Relaxed structures from a DFT study of interstitial H at the coincidence interface of tetragonal MoSi2(110) with O-terminated α-quartz SiO2(0001)

They can include metastable forms and reference structures, such as a clean host or a free molecule. Learned potentials proposed many of the starting structures, and made any amorphous part.

A periodic cell (HMo47O84Si129), relaxed in r2SCAN with the first 48 atoms held:
261
Lattice="13.5521 0 0 6.7438 11.755 0 -0.2335 0.089 22.9267" pbc="T T T"
Si 16.516 5.208 0.252
Si 14.206 8.975 0.281
Si 16.353 10.419 0.336
Si 7.395 2.476 0.444
Si 11.933 5.32 0.374
Si 7.378 5.059 0.493
Si 9.69 6.48 0.521
Si 7.354 10.395 0.459
Si 11.919 10.469 0.474
Mo 9.691 11.632 0.635
Si 2.939 2.711 0.666
Mo 9.672 3.852 0.741
Mo 14.16 3.919 0.703
Mo 7.372 7.801 0.739
Mo 16.52 7.82 0.676
Mo 18.681 11.581 0.721
Si 5.207 1.284 0.845
Mo 5.17 3.839 0.82
Si 14.221 6.475 0.783
Mo 11.906 7.844 0.814
Mo 14.148 11.671 0.774
Si 9.551 1.259 0.918
Si 5.196 6.381 0.853
Si 9.777 9.135 0.862
Si 18.684 9.075 0.961
Si 13.561 1.619 1.105
Si 11.735 5.017 20.385
Si 16.52 6.663 20.63
Si 7.005 3.799 20.745
Si 12.997 10.16 20.708
Si 10.858 0.272 20.845
Si 2.146 1.629 20.866
O 11.549 3.495 20.899
Si 7.978 8.313 20.953
O 2.802 5.294 21.49
O 13.618 8.91 21.526
O 2.365 0.235 21.636
O 16.378 7.924 21.607
O 7.434 2.557 21.688
O 6.739 5.064 21.739
O 11.591 6.006 21.662
O 17.234 10.795 21.851
O 12.468 11.173 21.883
O 11.331 1.356 22
O 8.478 7.139 22.009
O 7.2 9.367 21.969
O 1.94 2.75 22.056
Si 11.523 3.014 22.494
Si 4.029 0.562 2.942
Mo 1.8 1.884 2.882
Si 8.575 3.204 2.909
Si 13.049 3.306 2.925
Si 6.303 4.481 2.926
Si 10.806 4.502 2.854
Si 15.311 4.529 2.894
Mo 8.555 5.828 2.937
Si 10.82 7.13 2.938
Si 15.356 7.147 2.92
Si 8.514 8.411 2.935
Si 13.061 8.453 2.913
Si 8.55 11.035 2.891
Si 13.071 11.019 2.902
Si 17.549 11.033 2.888
Si 8.534 0.551 3.007
Mo 6.289 1.891 3.01
Mo 10.835 1.87 2.986
Si 4.048 3.228 2.963
Mo 4.037 5.83 3.01
Mo 13.073 5.84 2.958
Si 6.311 7.116 2.976
Si 17.537 8.421 3.021
Mo 6.296 9.727 3.016
Mo 10.787 9.744 3.018
Mo 15.327 9.728 3.006
Si 13.071 0.471 3.067
Si 5.188 1.243 5.187
Si 0.67 1.255 5.212
Si 9.715 1.255 5.203
Si 2.893 2.544 5.188
Si 7.435 2.549 5.221
Si 11.941 2.556 5.214
Mo 14.202 3.844 5.191
Mo 5.166 3.857 5.223
Mo 9.692 3.856 5.203
Si 2.899 5.167 5.221
Si 7.442 5.163 5.19
Si 11.941 5.166 5.203
Si 5.149 6.462 5.209
Si 9.662 6.45 5.175
Si 14.178 6.465 5.179
Mo 7.419 7.768 5.236
Mo 11.934 7.767 5.216
Si 5.164 9.081 5.244
Si 9.677 9.082 5.202
Si 14.201 9.09 5.192
Si 7.407 10.364 5.248
Si 11.928 10.38 5.224
Si 16.432 10.373 5.209
Mo 9.648 11.709 5.205
Mo 14.181 11.693 5.235
Mo 18.701 11.688 5.241
Mo 16.449 7.769 5.251
Si 4.032 0.573 7.423
Si 10.804 7.109 7.442
Si 15.324 7.128 7.445
Si 8.57 0.605 7.463
Si 13.056 0.603 7.479
Mo 1.772 1.901 7.453
Mo 6.305 1.893 7.465
Mo 10.811 1.923 7.459
Si 4.051 3.211 7.456
Si 8.579 3.208 7.501
Si 13.061 3.196 7.526
Si 6.294 4.501 7.474
Si 10.814 4.483 7.523
Si 15.319 4.493 7.514
Mo 4.021 5.821 7.467
Mo 8.553 5.791 7.472
Mo 13.077 5.8 7.474
Si 6.292 7.12 7.501
Si 8.547 8.405 7.489
Si 13.055 8.427 7.47
Mo 6.276 9.708 7.496
Mo 10.791 9.727 7.457
Mo 15.311 9.741 7.488
Si 8.513 11.021 7.485
Si 13.05 11.048 7.502
Si 17.585 11.045 7.502
Si 17.603 8.449 7.56
Si 5.122 1.258 9.639
Si 2.925 2.449 9.649
Mo 5.15 3.853 9.605
Mo 9.583 11.665 9.643
Si 9.782 1.288 9.725
Si 14.139 1.262 9.679
Si 7.379 2.569 9.737
Si 7.463 5.1 9.723
Si 12.037 5.071 9.747
Si 2.963 5.206 9.729
Si 9.719 6.436 9.683
Si 5.142 6.47 9.724
Si 14.169 6.451 9.697
Mo 7.47 7.707 9.723
Mo 11.953 7.754 9.651
Mo 16.409 7.788 9.703
Si 9.725 9.035 9.736
Si 14.171 9.148 9.747
Si 16.409 10.471 9.737
Mo 14.131 11.737 9.699
Mo 18.698 11.712 9.656
Mo 14.299 3.815 9.79
Mo 9.734 3.853 9.772
Si 7.366 10.33 9.78
Si 11.836 10.372 9.757
Mo 18.673 9.155 10.23
Mo 11.934 2.508 10.803
H 16.138 7.62 11.58
Si 16.808 9.07 11.85
Si 6.755 0.581 11.919
O 10.062 3.677 11.937
Si 15.611 3.957 11.865
Si 7.65 6.734 11.922
Si 8.932 11.379 11.909
Si 12.301 7.604 11.972
O 3.513 3.26 12.333
O 5.407 1.317 12.512
O 12.485 2.008 12.608
O 18.312 8.796 12.553
O 0.855 0.08 12.729
O 8.776 5.871 12.722
O 13.606 7.017 12.757
O 9.598 10.233 12.835
O 6.349 6.663 12.945
O 15.821 9.741 12.926
O 15.317 4.972 13.106
O 7.668 0.302 13.239
Si 9.438 4.445 13.212
O 11.347 8.16 13.161
Si 4.498 2.404 13.325
Si 13.38 1.045 13.551
Si 5.566 7.885 13.662
Si 14.352 6.058 13.831
Si 10.458 9.326 13.838
Si 15.239 10.855 13.95
O 8.228 3.629 13.993
O 5.547 3.376 14.077
O 3.495 1.603 14.315
O 10.602 4.819 14.288
O 6.69 8.827 14.344
O 12.378 0.127 14.442
O 14.375 1.886 14.538
O 11.497 10.323 14.568
O 13.22 5.284 14.665
O 15.325 6.98 14.738
O 4.446 7.318 14.659
O 16.481 11.495 14.718
O 9.384 8.579 14.773
O 14.18 10.098 14.897
Si 6.913 3.554 14.954
Si 2.241 1.849 15.329
Si 11.765 5.124 15.362
Si 7.908 8.708 15.417
Si 17.88 11.775 15.47
Si 16.693 7.102 15.597
Si 12.735 10.258 15.612
O 6.735 4.929 15.79
O 7.006 2.303 15.992
O 2.434 3.292 16.003
O 11.433 6.505 16.149
O 10.936 1.415 16.244
O 7.671 7.376 16.259
O 7.889 10.031 16.317
O 2.297 0.659 16.42
O 11.904 3.889 16.395
O 3.374 5.739 16.419
O 12.697 11.637 16.432
O 12.524 8.95 16.507
O 18.147 10.541 16.488
O 16.56 8.393 16.56
Si 7.276 5.965 16.905
Si 6.57 1.21 17.112
Si 2.705 4.436 17.105
Si 11.338 2.627 17.223
Si 11.968 7.608 17.205
Si 8.497 11.159 17.285
Si 17.356 9.495 17.448
O 8.623 5.343 17.538
O 14.828 4.858 17.73
O 7.92 0.77 17.904
O 10.011 3.111 18.015
O 6.106 6.283 17.975
O 13.236 7.01 17.997
O 5.402 1.788 18.075
O 10.722 8.071 18.14
O 12.492 2.078 18.217
O 3.742 3.872 18.195
O 9.707 10.547 18.177
O 7.257 11.648 18.184
O 4.914 8.712 18.339
O 16.253 10.341 18.292
Si 9.356 4.446 18.657
Si 14.172 5.934 18.75
Si 5.561 7.385 19.04
Si 15.336 11.505 18.966
Si 13.247 0.943 19.083
Si 4.54 2.761 19.051
Si 10.349 9.348 19.071
O 10.562 5.32 19.305
O 15.38 6.709 19.473
O 8.223 4.052 19.726
O 13.212 5.128 19.757
O 11.718 9.812 19.78
O 14.134 10.841 19.798
O 9.571 0.62 19.942
O 3.435 1.948 19.921
O 4.432 6.673 19.924
O 6.863 7.812 19.914
O 18.894 11.815 19.903
O 0.761 1.68 20.039
O 5.608 3.507 19.995
O 9.245 8.911 20.176

A periodic cell (HMo47O84Si129), relaxed in r2SCAN with the first 48 atoms held:
261
Lattice="13.5521 0 0 6.7438 11.755 0 -0.2335 0.089 22.9267" pbc="T T T"
Si 16.516 5.208 0.252
Si 14.206 8.975 0.281
Si 16.353 10.419 0.336
Si 7.395 2.476 0.444
Si 11.933 5.32 0.374
Si 7.378 5.059 0.493
Si 9.69 6.48 0.521
Si 7.354 10.395 0.459
Si 11.919 10.469 0.474
Mo 9.691 11.632 0.635
Si 2.939 2.711 0.666
Mo 9.672 3.852 0.741
Mo 14.16 3.919 0.703
Mo 7.372 7.801 0.739
Mo 16.52 7.82 0.676
Mo 18.681 11.581 0.721
Si 5.207 1.284 0.845
Mo 5.17 3.839 0.82
Si 14.221 6.475 0.783
Mo 11.906 7.844 0.814
Mo 14.148 11.671 0.774
Si 9.551 1.259 0.918
Si 5.196 6.381 0.853
Si 9.777 9.135 0.862
Si 18.684 9.075 0.961
Si 13.561 1.619 1.105
Si 11.735 5.017 20.385
Si 16.52 6.663 20.63
Si 7.005 3.799 20.745
Si 12.997 10.16 20.708
Si 10.858 0.272 20.845
Si 2.146 1.629 20.866
O 11.549 3.495 20.899
Si 7.978 8.313 20.953
O 2.802 5.294 21.49
O 13.618 8.91 21.526
O 2.365 0.235 21.636
O 16.378 7.924 21.607
O 7.434 2.557 21.688
O 6.739 5.064 21.739
O 11.591 6.006 21.662
O 17.234 10.795 21.851
O 12.468 11.173 21.883
O 11.331 1.356 22
O 8.478 7.139 22.009
O 7.2 9.367 21.969
O 1.94 2.75 22.056
Si 11.523 3.014 22.494
Si 4.032 0.563 2.943
Mo 1.802 1.885 2.881
Si 8.578 3.205 2.909
Si 13.052 3.308 2.926
Si 6.304 4.482 2.926
Si 10.809 4.503 2.854
Si 15.314 4.531 2.895
Mo 8.559 5.83 2.933
Si 10.823 7.132 2.939
Si 15.358 7.149 2.922
Si 8.517 8.413 2.935
Si 13.064 8.455 2.913
Si 8.553 11.037 2.891
Si 13.072 11.021 2.904
Si 17.551 11.034 2.888
Si 8.536 0.553 3.007
Mo 6.293 1.89 3.007
Mo 10.838 1.872 2.983
Si 4.051 3.231 2.964
Mo 4.038 5.835 3.008
Mo 13.076 5.843 2.959
Si 6.312 7.118 2.976
Si 17.538 8.422 3.021
Mo 6.298 9.728 3.014
Mo 10.789 9.746 3.018
Mo 15.329 9.73 3.004
Si 13.075 0.473 3.067
Si 5.191 1.25 5.189
Si 0.675 1.257 5.213
Si 9.72 1.258 5.203
Si 2.896 2.547 5.184
Si 7.435 2.554 5.223
Si 11.946 2.558 5.212
Mo 14.206 3.845 5.189
Mo 5.171 3.861 5.211
Mo 9.697 3.859 5.201
Si 2.906 5.171 5.23
Si 7.448 5.168 5.187
Si 11.947 5.168 5.206
Si 5.152 6.463 5.215
Si 9.669 6.453 5.172
Si 14.184 6.467 5.182
Mo 7.424 7.77 5.231
Mo 11.94 7.77 5.215
Mo 16.452 7.774 5.246
Si 5.168 9.085 5.241
Si 9.683 9.085 5.202
Si 14.206 9.094 5.196
Si 7.412 10.367 5.245
Si 11.933 10.384 5.225
Si 16.436 10.377 5.212
Mo 9.652 11.711 5.203
Mo 14.185 11.696 5.231
Mo 18.706 11.691 5.239
Si 4.039 0.578 7.426
Si 4.043 3.208 7.44
Si 10.814 7.113 7.441
Si 8.573 0.611 7.465
Si 13.06 0.607 7.471
Mo 1.778 1.905 7.456
Mo 6.306 1.899 7.459
Mo 10.818 1.926 7.457
Si 8.59 3.215 7.497
Si 13.07 3.198 7.525
Si 6.3 4.514 7.473
Si 10.823 4.485 7.527
Si 15.328 4.5 7.522
Mo 4.022 5.827 7.464
Mo 8.568 5.8 7.463
Mo 13.086 5.801 7.478
Si 6.296 7.123 7.498
Si 15.333 7.139 7.453
Si 8.552 8.409 7.486
Si 13.065 8.433 7.475
Mo 6.282 9.711 7.493
Mo 10.798 9.729 7.455
Mo 15.317 9.752 7.485
Si 8.522 11.025 7.484
Si 17.584 11.049 7.505
Si 13.055 11.056 7.506
Si 17.616 8.46 7.553
Mo 5.2 3.878 9.618
Mo 9.594 11.668 9.639
Si 5.13 1.29 9.663
Si 9.8 1.281 9.726
Si 14.151 1.257 9.676
Si 2.95 2.465 9.667
Si 7.398 2.564 9.712
Si 7.475 5.119 9.698
Si 12.048 5.075 9.75
Si 9.725 6.441 9.68
Si 14.202 6.457 9.701
Mo 7.457 7.721 9.725
Mo 11.965 7.748 9.651
Mo 16.448 7.838 9.706
Si 9.734 9.042 9.729
Mo 18.705 11.69 9.65
Mo 14.123 11.752 9.704
Mo 14.307 3.808 9.793
Mo 9.733 3.854 9.784
Si 2.988 5.223 9.782
Si 5.14 6.461 9.752
Si 14.193 9.147 9.764
Si 7.374 10.33 9.771
Si 11.849 10.379 9.754
Si 16.41 10.48 9.754
Mo 5.135 9.134 10.209
Mo 11.967 2.5 10.796
H 5.712 3.812 11.289
Si 6.727 0.535 11.934
O 10.019 3.686 11.935
Si 15.527 3.889 11.925
Si 7.611 6.735 11.926
Si 16.648 8.729 11.934
Si 8.935 11.376 11.902
Si 12.278 7.598 11.978
O 5.37 1.246 12.53
O 3.316 3.098 12.463
O 18.25 8.824 12.531
O 12.495 1.993 12.6
O 0.845 0.05 12.718
O 8.721 5.863 12.732
O 13.576 7.026 12.777
O 9.615 10.239 12.825
O 6.315 6.702 12.946
O 15.762 9.637 12.938
O 15.253 4.955 13.123
O 7.63 0.209 13.246
Si 9.388 4.436 13.216
O 11.288 8.119 13.152
Si 4.459 2.333 13.348
Si 13.392 1.031 13.548
Si 5.53 7.931 13.647
Si 14.313 6.058 13.847
Si 10.453 9.322 13.835
O 8.186 3.608 13.992
Si 15.232 10.783 13.954
O 5.5 3.336 14.072
O 10.555 4.807 14.292
O 6.661 8.867 14.33
O 3.547 1.501 14.408
O 12.393 0.139 14.465
O 14.411 1.877 14.503
O 11.536 10.291 14.537
O 4.411 7.358 14.648
O 13.174 5.296 14.68
O 15.301 6.973 14.745
O 16.504 11.452 14.65
O 9.362 8.622 14.785
Si 6.867 3.505 14.947
O 14.208 10.071 14.974
Si 2.25 1.797 15.344
Si 11.721 5.096 15.368
Si 7.873 8.69 15.407
Si 17.869 11.747 15.456
Si 16.676 7.087 15.597
Si 12.733 10.22 15.628
O 6.689 4.853 15.825
O 6.975 2.232 15.958
O 2.433 3.236 16.032
O 11.379 6.452 16.192
O 7.639 7.299 16.151
O 10.886 1.367 16.259
O 2.23 0.596 16.42
O 11.882 3.834 16.362
O 3.373 5.7 16.376
O 7.831 9.947 16.395
O 12.482 8.899 16.49
O 18.126 10.502 16.462
O 12.665 11.581 16.476
O 16.542 8.35 16.596
Si 7.257 5.928 16.886
Si 6.55 1.172 17.11
Si 2.709 4.412 17.097
Si 11.315 2.589 17.217
Si 11.943 7.568 17.218
Si 8.465 11.106 17.31
Si 17.346 9.474 17.449
O 8.613 5.334 17.531
O 14.838 4.85 17.728
O 7.911 0.755 17.898
O 10.004 3.102 18.017
O 6.108 6.294 17.966
O 13.232 6.987 17.989
O 5.396 1.777 18.075
O 12.482 2.045 18.202
O 3.753 3.876 18.196
O 10.717 8.043 18.171
O 9.705 10.522 18.177
O 7.249 11.607 18.227
O 4.915 8.713 18.344
O 16.253 10.334 18.291
Si 9.353 4.443 18.651
Si 14.176 5.922 18.748
Si 5.562 7.385 19.038
Si 15.337 11.5 18.963
Si 13.246 0.933 19.091
Si 4.542 2.757 19.05
Si 10.352 9.335 19.08
O 10.563 5.313 19.299
O 15.379 6.705 19.473
O 8.225 4.056 19.729
O 13.215 5.121 19.76
O 11.722 9.81 19.778
O 14.138 10.84 19.804
O 9.574 0.617 19.935
O 3.435 1.949 19.923
O 4.434 6.673 19.924
O 6.867 7.81 19.912
O 18.897 11.809 19.918
O 0.761 1.685 20.034
O 5.612 3.503 19.992
O 9.251 8.914 20.193

A periodic cell (HMo47O84Si129), relaxed in r2SCAN with the first 48 atoms held:
261
Lattice="13.5521 0 0 6.7438 11.755 0 -0.2335 0.089 22.9267" pbc="T T T"
Si 16.516 5.208 0.252
Si 14.206 8.975 0.281
Si 16.353 10.419 0.336
Si 7.395 2.476 0.444
Si 11.933 5.32 0.374
Si 7.378 5.059 0.493
Si 9.69 6.48 0.521
Si 7.354 10.395 0.459
Si 11.919 10.469 0.474
Mo 9.691 11.632 0.635
Si 2.939 2.711 0.666
Mo 9.672 3.852 0.741
Mo 14.16 3.919 0.703
Mo 7.372 7.801 0.739
Mo 16.52 7.82 0.676
Mo 18.681 11.581 0.721
Si 5.207 1.284 0.845
Mo 5.17 3.839 0.82
Si 14.221 6.475 0.783
Mo 11.906 7.844 0.814
Mo 14.148 11.671 0.774
Si 9.551 1.259 0.918
Si 5.196 6.381 0.853
Si 9.777 9.135 0.862
Si 18.684 9.075 0.961
Si 13.561 1.619 1.105
Si 11.735 5.017 20.385
Si 16.52 6.663 20.63
Si 7.005 3.799 20.745
Si 12.997 10.16 20.708
Si 10.858 0.272 20.845
Si 2.146 1.629 20.866
O 11.549 3.495 20.899
Si 7.978 8.313 20.953
O 2.802 5.294 21.49
O 13.618 8.91 21.526
O 2.365 0.235 21.636
O 16.378 7.924 21.607
O 7.434 2.557 21.688
O 6.739 5.064 21.739
O 11.591 6.006 21.662
O 17.234 10.795 21.851
O 12.468 11.173 21.883
O 11.331 1.356 22
O 8.478 7.139 22.009
O 7.2 9.367 21.969
O 1.94 2.75 22.056
Si 11.523 3.014 22.494
Si 4.028 0.562 2.943
Mo 1.8 1.884 2.881
Si 8.574 3.205 2.909
Si 13.049 3.307 2.927
Si 6.302 4.482 2.928
Si 10.806 4.503 2.855
Si 15.31 4.529 2.9
Mo 8.554 5.828 2.936
Si 10.819 7.131 2.939
Si 15.353 7.147 2.923
Si 8.513 8.411 2.935
Si 13.06 8.453 2.915
Si 8.55 11.036 2.891
Si 13.069 11.02 2.902
Si 17.548 11.033 2.886
Si 8.533 0.552 3.005
Mo 6.288 1.893 3.009
Mo 10.834 1.871 2.983
Si 4.046 3.229 2.965
Mo 4.035 5.83 3.013
Mo 13.073 5.841 2.959
Si 6.309 7.115 2.979
Si 17.535 8.42 3.022
Mo 6.295 9.726 3.014
Mo 10.786 9.745 3.017
Mo 15.326 9.727 3.005
Si 13.071 0.471 3.065
Si 5.185 1.246 5.188
Si 0.668 1.256 5.209
Si 9.714 1.256 5.2
Si 2.891 2.547 5.192
Si 7.433 2.552 5.222
Si 11.94 2.557 5.214
Mo 14.201 3.845 5.192
Mo 5.162 3.859 5.225
Mo 9.69 3.859 5.203
Si 7.439 5.164 5.191
Si 11.941 5.166 5.206
Si 16.45 5.17 5.234
Si 5.142 6.46 5.224
Si 9.661 6.45 5.176
Si 14.178 6.464 5.188
Mo 7.418 7.766 5.233
Mo 11.933 7.767 5.217
Si 5.163 9.082 5.24
Si 9.676 9.083 5.202
Si 14.199 9.091 5.194
Si 7.407 10.365 5.245
Si 11.927 10.381 5.223
Si 16.43 10.375 5.209
Mo 9.646 11.71 5.204
Mo 14.178 11.696 5.227
Mo 18.701 11.688 5.236
Mo 16.447 7.768 5.25
Si 4.032 0.577 7.425
Si 10.804 7.111 7.442
Si 8.567 0.609 7.459
Si 13.049 0.602 7.463
Mo 1.763 1.904 7.454
Mo 6.302 1.893 7.458
Mo 10.806 1.922 7.451
Si 4.05 3.214 7.467
Si 8.572 3.209 7.5
Si 13.052 3.192 7.539
Si 6.289 4.504 7.484
Si 10.808 4.482 7.521
Si 15.317 4.495 7.533
Mo 4.014 5.822 7.489
Mo 8.551 5.793 7.474
Mo 13.077 5.797 7.484
Si 6.291 7.121 7.495
Si 15.322 7.14 7.461
Si 8.546 8.407 7.487
Si 13.058 8.431 7.475
Si 17.607 8.466 7.549
Mo 6.277 9.709 7.492
Mo 10.79 9.727 7.453
Mo 15.308 9.752 7.476
Si 8.513 11.023 7.484
Si 13.047 11.049 7.497
Si 17.576 11.047 7.498
Si 5.12 1.265 9.649
Si 2.914 2.459 9.64
Mo 5.154 3.84 9.614
Mo 9.584 11.672 9.639
Mo 18.691 11.683 9.645
Si 14.129 1.235 9.659
Si 9.78 1.276 9.718
Si 7.368 2.564 9.733
Si 7.461 5.098 9.73
Si 12.012 5.088 9.737
Si 9.718 6.437 9.68
Si 5.165 6.494 9.717
Si 14.186 6.459 9.703
Mo 7.461 7.72 9.726
Mo 11.957 7.754 9.652
Mo 16.441 7.855 9.7
Si 9.732 9.045 9.732
Si 11.843 10.378 9.745
Si 16.402 10.483 9.743
Mo 14.127 11.737 9.69
Mo 14.23 3.785 9.8
Mo 9.724 3.851 9.773
Si 14.187 9.147 9.764
Si 7.368 10.328 9.773
Si 2.964 5.284 9.866
Mo 5.124 9.14 10.212
Mo 11.922 2.487 10.78
H 14.408 3.438 11.584
Si 2.35 4.223 11.792
Si 6.777 0.55 11.922
O 10.057 3.683 11.928
Si 7.646 6.732 11.922
Si 16.664 8.747 11.929
Si 8.937 11.39 11.907
Si 12.307 7.61 11.976
O 3.575 3.242 12.332
O 5.434 1.276 12.539
O 18.268 8.805 12.526
O 12.491 2.002 12.59
O 0.857 0.079 12.724
O 8.767 5.87 12.73
O 13.605 7.03 12.772
O 9.613 10.25 12.832
O 6.342 6.684 12.94
O 15.798 9.661 12.941
O 15.39 5.047 13.104
O 7.701 0.253 13.227
Si 9.448 4.45 13.212
O 11.34 8.163 13.155
Si 4.531 2.378 13.336
Si 13.385 1.049 13.546
Si 5.55 7.913 13.638
Si 14.377 6.079 13.834
Si 10.457 9.331 13.837
O 8.257 3.629 14.014
Si 15.251 10.802 13.954
O 5.578 3.356 14.081
O 3.509 1.597 14.321
O 10.632 4.832 14.264
O 6.673 8.855 14.324
O 12.386 0.136 14.446
O 14.383 1.888 14.531
O 4.432 7.338 14.64
O 11.498 10.316 14.579
O 13.254 5.271 14.654
O 16.504 11.44 14.708
O 15.313 7.015 14.767
O 9.368 8.586 14.756
O 14.182 10.089 14.923
Si 6.936 3.546 14.965
Si 2.247 1.85 15.323
Si 11.793 5.121 15.346
Si 7.891 8.719 15.399
Si 17.886 11.769 15.468
Si 16.698 7.116 15.604
Si 12.734 10.257 15.625
O 6.741 4.921 15.798
O 7.027 2.297 16.003
O 2.443 3.293 16
O 11.46 6.5 16.14
O 10.915 1.415 16.23
O 7.646 7.38 16.228
O 7.881 10.033 16.311
O 2.296 0.659 16.416
O 11.913 3.879 16.374
O 3.379 5.743 16.41
O 12.694 11.64 16.438
O 12.52 8.955 16.526
O 18.167 10.556 16.508
O 16.583 8.401 16.574
Si 7.273 5.974 16.9
Si 6.574 1.209 17.118
Si 2.71 4.44 17.098
Si 11.333 2.625 17.207
Si 11.97 7.603 17.209
Si 8.496 11.159 17.28
O 8.624 5.37 17.544
Si 17.373 9.507 17.462
O 14.833 4.862 17.725
O 7.922 0.767 17.911
O 10.01 3.127 17.996
O 6.101 6.293 17.969
O 13.236 7.01 18.006
O 5.404 1.794 18.076
O 10.719 8.06 18.141
O 12.482 2.069 18.205
O 3.745 3.878 18.193
O 9.706 10.538 18.168
O 7.261 11.648 18.185
O 16.263 10.345 18.303
O 4.925 8.725 18.358
Si 9.353 4.455 18.651
Si 14.173 5.931 18.751
Si 5.562 7.387 19.043
Si 15.339 11.506 18.973
Si 13.246 0.944 19.079
Si 4.539 2.765 19.051
Si 10.349 9.342 19.067
O 10.561 5.321 19.307
O 15.38 6.707 19.474
O 8.22 4.051 19.719
O 13.213 5.122 19.757
O 11.719 9.81 19.778
O 14.137 10.839 19.802
O 9.569 0.625 19.948
O 3.434 1.951 19.92
O 4.432 6.673 19.924
O 6.866 7.803 19.918
O 18.893 11.816 19.902
O 0.76 1.681 20.036
O 5.606 3.509 19.998
O 9.244 8.911 20.175
